trigonal LaSc2LuO6 (P3m1)
functional: mTASK
hole mass (harmonic mean over directions): 1.629 m_e

trigonal Cd5HgTe6 (P31m)
functional: HLE17
hole mass (harmonic mean over directions): 0.268 m_e

hexagonal LuHAt2 (P63/mmc)
functional: TASK
hole mass (harmonic mean over directions): 0.830 m_e

monoclinic ordered Al2Se1.5S1.5 (Cm)
functional: r²SCAN+D3(BJ)
remark: doubtful
hole mass (harmonic mean over directions): 0.681 m_e

orthorhombic GaAl5P3Sb3 (Pmm2)
functional: mTASK
hole mass (harmonic mean over directions): 0.266 m_e

tetragonal GaAl6Sb7 (I-4m2)
functional: r2SCAN meta-GGA
hole mass (harmonic mean over directions): 0.231 m_e

monoclinic NbOBr2I (C2/m)
functional: DFT (PBEsol)
hole mass (harmonic mean over directions): 1.453 m_e

monoclinic YSc3Al2N6 (P2/m)
functional: WC
remark: doubtful: the gap is so narrow that the bands may be inverted
hole mass (harmonic mean over directions): 0.295 m_e

AlGa2SbO7 (Cm)
functional: DFT (PBEsol)
hole mass (harmonic mean over directions): 3.364 m_e

orthorhombic La2SeO5 (Aem2)
functional: r²SCAN+D3(BJ)
remark: doubtful
hole mass (harmonic mean over directions): 5.641 m_e

trigonal Ca3Zn5S7Se (P3m1)
functional: HLE16
hole mass (harmonic mean over directions): 0.733 m_e

SrCaMgPSb (Cmc21)
functional: DFT (PBEsol)
hole mass (harmonic mean over directions): 0.442 m_e
shear modulus (Hill average): 26.45 GPa
Young's modulus (Hill average): 65.71 GPa
Poisson's ratio (Hill average): 0.242
longitudinal speed of sound in a polycrystal: 4.618 km/s
transverse speed of sound in a polycrystal: 2.693 km/s

monoclinic BaPbHf2O6 (Cm)
functional: r2SCAN meta-GGA
remark: doubtful
hole mass (harmonic mean over directions): 3.906 m_e

monoclinic K2GaScO4 (P2/m)
functional: HISS+SOC
remark: doubtful
hole mass (harmonic mean over directions): 1.308 m_e

monoclinic CsBiSeS (Cm)
functional: OFR2
hole mass (harmonic mean over directions): 1.634 m_e

tetragonal Cs3ReO4 (I-42m)
functional: r2SCAN meta-GGA
hole mass (harmonic mean over directions): 3.167 m_e